{"compound": "a Si dangling bond (backed by two O and one Si) near the interface of SiO2 on Si0.75Ge0.25(110) strained to Si", "system": "1.4 Å into the amorphous SiO2 from interface 1, total charge -1, reaction: Si-H + H in a bond of the channel → bare Si + H2", "method": "HSE", "remark": "one path at one site in one model; the bonds that change differ from those named; this method missed its lab check", "energy of the initial state relative to the neutral dangling bond alone, H2 in the gas and an electron at the conduction edge of Si0.75Ge0.25 [eV]": -0.61, "energy of the transition state relative to the neutral dangling bond alone, H2 in the gas and an electron at the conduction edge of Si0.75Ge0.25 [eV]": 1.55}